rev-vdW-DF2 predicts that the reaction of an adsorbed hydrogen atom with TiF4* to produce surface-bound TiF3 and HF species on the Si-terminated C49-TiSi2(021) facet (unit cell with a < c < b) (remark: this method puts whole depositions too far uphill; the surface itself rearranges) has a ΔE_r (each adsorbed species calculated separately) of 0.57 eV. r2SCAN+rVV10 gives the reaction Ru(PhEt)(Et-chd) → Ru(PhEt)* + Et-chd* (Ru(PhEt)(Et-chd) = (1-ethyl-1,4-cyclohexadiene)(ethylbenzene)ruthenium) at a full inhibitor layer of trimethoxy(propyl)silane (bound by Si(nPr)(OMe)3 → SiC6H15O3* + ½ H2; 1.9 per nm²) on bare Ru(0001) (1.57 nm² cell) (remark: not checked against measurements; a spectator ligand has slipped on or left its metal; the inhibitors move aside, over an unknown barrier) an energy change of reaction from isolated reactants to adsorbed products of 0.24 eV. rev-vdW-DF2 gives ring-opening reaction of cyclo[CCH(O)CH2CH2CCHCH2CH]* to adsorbed CCHCH2CHCCH2CH2CHO over Ir(111) (remark: not checked against measurements) a ΔE_r (each adsorbed species calculated separately) of -0.09 eV. RPBE//rev-vdW-DF2 predicts that the surface reaction AlH2(N(CH3)3)(ads) → AlH2(ads) + N(CH3)3(ads) on Mo(110) (remark: this method puts whole depositions too far uphill) has a ΔE_r (each adsorbed species calculated separately) of 0.77 eV. HSE06-D3(BJ)//r2SCAN+rVV10 predicts that the etch step (*O)3TiF + HF(g) + H2O(g) → (*O)2TiF2···*OH + H2O(g) (HF adding across the Ti-O back bond, with H2O as the proton's relay; Ti in place of the reacting Si atom) on α-cristobalite SiO2(101) slab terminated by 4.9 single Si–OH groups per nm² of surface (1.63 nm² cell) (remark: not checked against measurements) has a relative energy of the separated products (separated reactants = 0) of -0.54 eV, an overall reaction energy at the best site identified (reactants and products both separated) of -0.81 eV and a reaction energy before product desorption (relative to isolated reactants) of -1.32 eV. RPBE//rev-vdW-DF2 predicts that the MoI4* + Si* -> MoI3* + SiI* step on the Si-terminated Mo3Si(110) slab (remark: this method puts whole depositions too far uphill) has a ΔE_r (each adsorbed species calculated separately) of -0.67 eV. r2SCAN+rVV10//rev-vdW-DF2 predicts that the reaction CH3NCH* → CH3N* + CH* on Al/Rh-terminated RhAl(110) (remark: not checked against measurements) has a ΔE_r (each adsorbed species calculated separately) of 0.46 eV. HSE06-D3(BJ)//r2SCAN+rVV10 gives the reaction HfCl3* → HfCl2* + Cl* (further dissociation; following HfCl4 → HfCl3* + Cl*; the grafted Hf is bonded to two O of the surface) on adsorbate-free monoclinic HfO2(-111) (1.31 nm² cell) (remark: not checked against measurements; the initial surface has a lower form) a reaction energy ΔE of 0.41 eV and a reaction energy to the product at the most stable site found of 0.27 eV. r2SCAN+rVV10//rev-vdW-DF2 predicts that hydrogen transfer from adsorbed CH2CH to the Si-terminated (10-11) surface of hexagonal MoSi2 to form adsorbed C2H2 (remark: not checked against measurements) has a ΔE_r (each adsorbed species calculated separately) of -0.26 eV. RPBE//r2SCAN+rVV10 gives the reaction Mo(C6H6)2 → C12H11Mo* + H* (by C-H scission) on clean Co(0001) (0.84 nm² cell) (remark: not checked against measurements; a structure isn't fully relaxed) a reaction energy with the products still adsorbed and the surface annealed, referenced to the separated reactants of 1.13 eV. r2SCAN+rVV10 predicts that the reaction Ge2H6(g) → Ge2H5* + H* (dissociative adsorption) at two bonded surface atoms (bare Si and bare Si) on H-covered Si(110) surface, apart from the reacting sites (1.25 nm² cell) (remark: not checked against measurements; other bonds change too; the product isn't quite the equation's) has a ΔE_rxn from the separated reactants to the product of -1.38 eV. optB88-vdW//rev-vdW-DF2 predicts that Si2Cl6(a) → SiCl2SiCl3(a) + Cl(a) on NiSi(111)-Ni/Si (remark: not checked against measurements) has a ΔE_r (each adsorbed species calculated separately) of -1.59 eV. r2SCAN+rVV10 gives the reaction AlMe2(OiPr) → AlMe2* + OiPr* (AlMe2(OiPr) = isopropoxodimethylaluminium) on bare TiN(100) (1.16 nm² cell) (remark: not checked against measurements; a structure isn't fully relaxed) an energy change of reaction from isolated reactants to adsorbed products of -1.39 eV. optB88-vdW//rev-vdW-DF2 predicts that the reaction CH2CHO* + O* → CHCHO* + OH* on W(110) (remark: not checked against measurements) has a ΔE_r (each adsorbed species calculated separately) of 0.80 eV. RPBE//rev-vdW-DF2 predicts that the step c-[CH2CH2CHCHCH](ad) → CpH(ad) + H(ad) on the (211) facet of Rh (remark: not checked against measurements) has a ΔE_r (each adsorbed species calculated separately) of -0.31 eV. rev-vdW-DF2 gives dissociation of adsorbed TiF into adsorbed Ti and adsorbed F on Si/Ti-terminated Ti5Si3(0001) (remark: this method puts whole depositions too far uphill; the program warned about an electronic state) a ΔE_r (each adsorbed species calculated separately) of -0.30 eV. rev-vdW-DF2 predicts that the reaction Mo((CH3)3CN)2(N(CH3)2)N* → Mo((CH3)3CN)2N* + N(CH3)2* on Mo/N-terminated β-Mo2N(001) (remark: this method puts whole depositions too far uphill; the program warned about an electronic state) has a ΔE_r (each adsorbed species calculated separately) of 0.41 eV. RPBE//rev-vdW-DF2 predicts that the reaction of adsorbed HF with adsorbed O to form adsorbed OH and adsorbed F on copper (111) (remark: not checked against measurements) has a ΔE_r (each adsorbed species calculated separately) of -0.46 eV. PBE0-D3(BJ) on r2SCAN+rVV10 geometries gives the reaction Si-C + HCl → Si-Cl + H-C of one molecule with one Si-C bond in hydrogenated amorphous silicon carbonitride (SiCN:H) with 39% H (modelled as Si36N22C28H54) (at one 1.89 Å bond picked for a low transition state and for a low product, with the attacked Si bonded to 1 H, 1 N and 2 C, and the leaving C to 1 H and 3 Si at angles of 90°, 110° and 146° to the bond) (remark: the same calculation in r2SCAN+rVV10 missed its lab check on reaction energies; the glass is a bond-switching model) a ΔE_r with respect to the isolated gas molecule and the empty glass host (exothermic if < 0) of -2.12 eV. HSE06-D3(BJ)//r2SCAN+rVV10 predicts that the reaction H* + H* → H2(g) (recombinative desorption) at neighbouring atoms of two dimers in one row (Ge-H and Ge-H) on H-terminated Ge(001)-(2×1) under +1.5% in-plane strain (2.64 nm² cell) (remark: not checked against measurements) has an E_rxn to fully separated products of 1.68 eV, an E_rxn, adsorbed final state, no desorption of 1.61 eV and a desorption energy E_des (gaseous product) of 0.08 eV. RPBE//rev-vdW-DF2 gives the decomposition of surface-bound CHCHC to surface-bound CCHC and hydrogen adatom on Ni(111) (remark: not checked against measurements) a ΔE_r (each adsorbed species calculated separately) of 0.21 eV. optB88-vdW//rev-vdW-DF2 gives the process Al(Me-amd)(C2H5)2_ad → Al(Me-amd)(C2H5)_ad + C2H5_ad on the Al/Sc-terminated Al3Sc(111) slab (Me-amd: N,N'-dimethylacetamidinate) (remark: this method puts whole depositions too far uphill) a ΔE_r (each adsorbed species calculated separately) of -0.20 eV. r2SCAN+rVV10 predicts that the reaction NH2* + toluidine → C7H8N* + NH3 (toluidine = p-toluidine) on amorphous Si3N4 with surface densities of 4.3 NH2 and 4.3 NH per nm² (1.16 nm² cell) (remark: not checked against measurements; its edge-sharing tetrahedra may be unusually reactive; one patch of a glass that a learned potential made; the slab has a lower form) has an energy change of reaction from isolated reactants to adsorbed products of -0.78 eV, an overall energy change of reaction from isolated reactants to isolated products of -0.28 eV and a desorption energy E_des of the gas-phase product of 0.51 eV. rev-vdW-DF2 gives the reaction Al(CH3CH(CH2)CH3)3* → Al(CH3CH(CH2)CH3)2* + CH3CH(CH2)CH3* on Al/Ir-terminated IrAl(110) (remark: this method puts whole depositions too far uphill) a ΔE_r (each adsorbed species calculated separately) of -1.04 eV.